orthorhombic Zn4CdTeSe4 (Imm2) / r2SCAN / net magnetization: 0.00 Bohr magnetons per atom